## orthorhombic TlCuSe₄ [P2₁2₁2₁, #19]
r²SCAN+rVV10 results
bulk modulus B: 27 GPa

## rhombohedral ZrSnN₂ [R3̄m, #166]
HSE results
calculated smallest direct gap: 1.17 eV
calculated fundamental gap including spin–orbit effects: 0.32 eV
mass density: 7.02 g/cm^3
decomposition energy ΔEd (compound minus competing phases): 446 meV per atom

## cubic Zr₃Ag(331) surface [Pm3̄m, #221]
r²SCAN+rVV10 results
WF: 3.7 eV

## antifluorite Be₂Si(331) surface
r²SCAN results
WF: 4.4 eV